DFT results

* zinc blende SiGe, tantalum on the silicon site, atomically ordered alloy, net magnetization 0 μB/cell (q = +1), 1 μB/cell (q = 0), metastable structure at q = +1: DD-r2SCAN (remark: such values missed their lab check) 0 K emission peak width (FWHM) for capture of a CBM electron by the +1 charge state 0.06 eV